Simulation summary

At the HSE06 at r2SCAN's lattice level, a N-for-O substitution adjacent to an O vacancy in hafnon (HfSiO4) (defect charge +2, Cs point symmetry) shows a length of the defect's N-Si bond of 1.765 angstrom.